Calculated properties

PBEsol run on MgZn5SSe5 (Cm), Ga substituting for Zn (site 1 of 5), 1 in 15 (remark: doubtful) finished: ΔE_sub = 1.27 eV